Computed values

- MgCu5 (C2/m), (100) surface, 11.6 Å film: r²SCAN+D3(BJ)-ATM (remark: doubtful: it includes the strain energy of another functional's geometry) surface energy 2.03 J m-2
- rhombohedral Zn5S2SeTe2(11-20) (No. 160), 6.0-Å-thick slab: PET-OMAD-S+D3(BJ) (machine-learned potential) surface energy 0.58 J m-2
- trigonal SrAl2H2(11-20) (No. 164), 13.5-Å-thick slab: DFT-HSE06 (remark: doubtful: it includes the strain energy of another functional's geometry) surface energy 1.20 J m-2
- orthorhombic PdAl3(100) (No. 62), 6.7-Å-thick slab: DFT-HSE06 (remark: doubtful: it includes the strain energy of another functional's geometry) surface energy 1.16 J m-2